Computed values

With DD-RSH-CAM, we obtain for In on the Sb site in rhombohedral Sb2Te3 (space group R-3m, no. 166) a shortest In–Te bond length, q = 0 of 2.96 Å and an off-centre displacement of the In atom at charge 0 of 0.03 Å.
Calculations on the initial uptake of MoCl5 after the inhibitor diethyl disulfide (100 Pa; a full layer wherever it stays) on bare W(110) versus amorphous Si3N4 with surface densities of 4.3 nm⁻² NH2 and 4.3 nm⁻² NH (p_precursor = 10 Pa) with transition-state theory on rev-vdW-DF2//r²SCAN+rVV10 (no better than guessing on published processes) (remark: this method missed its lab check on sticking probabilities; first steps on ideal surfaces, not a film's selectivity; one patch of a glass that a learned potential made; the slab has a lower form; this approach missed its lab check on selectivity; uptake on Si3N4 may be too high; uptake on W(110) is rough) yield an orders of magnitude by which uptake on W(110) is faster than on Si3N4 at 250 °C of 0.0 and an orders of magnitude by which uptake on W(110) is faster than on Si3N4 at 400 °C of 0.5.
Calculations on an In atom (with a share of the trapped electrons; neighbours O at 2.04, 2.13, 2.21 and 2.25 Å; nearest metal In at 2.81 Å; 2.24 Å from the defect) at an O vacancy (charge 0; the missing O was bonded to 4 In; nearest metals In at 2.2 Å, In at 2.2 Å, In at 2.4 Å, In at 2.4 Å and In at 3.1 Å) in amorphous In-Ga-Zn oxide (In:Ga:Zn = 4:2:3) with LAK ΔSCF on r²SCAN geometries (remark: not checked against measurements; a learned potential made the glass) yield a core-electron binding energy shift ΔCEBE of In 3d from the In mean in the defect-free film of -0.34 eV.
Calculations on Be on Pt's site in Pt (space group Fm-3m) with RPBE (remark: the same calculation in PBEsol missed its lab check) yield a one third of the trace of the isotropic elastic dipole tensor, Tr(P)/3 (positive if the defect expands the lattice) of -7.9 eV.
With harmonic transition-state theory on optB88-vdW//rev-vdW-DF2, we obtain for the reaction Ni(EtCp)* + O* → Ni* + cyclo[C(CH2CH3)(O)CHCHCHCH]* on Ni(111) (remark: the same calculation in rev-vdW-DF2 missed its lab check on barriers; close to its periodic image, so may depend on the cell's size; DFT didn't follow the whole path) a log10 of the forward rate constant in s⁻¹ at 200 °C, per site at unit coverages of -8.9, a log10 of the forward rate constant in s⁻¹ at 300 °C, per site at unit coverages of -5.2, a log10 of the forward rate constant in s⁻¹ at 400 °C, per site at unit coverages of -2.6 and a log10 of the reverse rate constant in s⁻¹ at 300 °C, per site at unit coverages of 7.3.
Calculations on an O vacancy in amorphous InGaZnO4 (cooled at 3 K/ps) (168-atom sample no. 4, Fermi level at the conduction band minimum, against ½O2) with HSE06 (relaxed in HSE06) (remark: a learned potential made the glass; not checked against measurements) yield an E_f + Em (lowest formation energy, long-range migration barrier), q = +2 of 3.95 eV.
Calculations on Fe on the Hf site in monoclinic HfO2 (space group P2_1/c, no. 14) (total magnetization (μB): 5 for q = +1, 4 for q = 0) with DD-r²SCAN (remark: the spin is unsure) yield a (+1/0) thermodynamic transition level above the valence band edge of 1.14 eV and a (+1/0) thermodynamic transition level below the conduction band edge of 5.44 eV.
Calculations on a (001) slab of tetragonal Pt2Si (space group I4/mmm, no. 139) (outer planes as cut: Si/Pt2/Si/Pt2 at depths of 0.0/1.5/3.0/4.5 Å, axes: 4.0 × 4.0 × 6.0 Å) with RPBE//rev-vdW-DF2 (remark: not checked against measurements) yield a work function φ of 4.8 eV. Measurements on Pt2Si (I4/mmm) find a work function of 5.6 eV.
With transition-state theory on ωB97M-V//r²SCAN+rVV10 with a CCSD(T) cluster correction, we obtain for the reaction Si2H6(g) + H* → Si2H5* + H2(g) (exchange with a surface group; the molecule's Si atom gives one of its own H atoms to the leaving group, and takes the surface's) at a surface Ge atom next to Si on H-covered Si(001)-2×1 (2.36 nm² cell) (remark: not checked against measurements) a decadic logarithm of the rate per available site in 1/s, from the gas phase over the barrier, at 1 Torr and 400 °C of -11.0, a decadic logarithm of the rate per available site in 1/s, from the gas phase over the barrier, at 1 Torr and 600 °C of -7.5, a decadic logarithm of the rate per available site in 1/s, from the gas phase over the barrier, at 1 Torr and 800 °C of -5.3, a decadic logarithm of the rate per available site in 1/s, from the gas phase over the barrier, at 1 Torr and 1000 °C of -3.8, a log₁₀ of the first-order rate constant for reaction from the adsorbed state, in s⁻¹, at 400 °C of -3.6 and a log₁₀ of the first-order rate constant for reaction from the adsorbed state, in s⁻¹, at 600 °C of 0.4.
Calculations on Co on the Al site in cubic IrAl (space group Pm-3m, no. 221) with RPBE + defect scattering theory (remark: not checked against measurements; may not be converged with the cell's size; spin-orbit coupling would change it; the functionals differ widely) yield a specific residual resistivity (dilute limit) of 13.7 μΩ cm per at.%.
Calculations on wurtzite-structure GaN with 25% of its cation sites occupied by Sb (relaxed lattice parameters and positions (zero stress), one Ga36Sb12N48 SQS, no configurational averaging) with GGA-PBEsol (remark: the same calculation in r2SCAN+rVV10 missed its lab check; the gap is narrow, which makes responses unsure) yield an electronic dielectric constant in the basal plane of 9.32 and a high-frequency relative permittivity ε∞ along c of 9.93.
With ωB97M-V//ωB97X-D3(BJ), we obtain for the gas-phase dissociative electron attachment e⁻ + Ir(CO)(PMe3) → Ir(CO)⁻ + PMe3 (remark: not checked against measurements; includes a large, rough spin-orbit shift) a thermodynamic energy threshold E_thr at 0 K of 1.41 eV.